Simulation summary

Calculations on Ge<sub>6</sub>SnC (space group Cm, #8) with PBE+D3 (remark: doubtful: it includes the strain energy of another functional's geometry) yield an enthalpy of mixing ΔH<sub>mix</sub> from the P3m1 end members Ge<sub>3</sub>Sn and Ge<sub>3</sub>C of 15.8 meV/atom. Calculations on Ge<sub>9</sub>Sn<sub>2</sub>C (space group Cm, #8) with GFN1-xTB (tight binding) (remark: doubtful: the cell and its end members may not have kept one structure) yield an enthalpy of mixing ΔH<sub>mix</sub> from the P3m1 end members Ge<sub>3</sub>Sn and Ge<sub>3</sub>C of -46.32 meV/atom.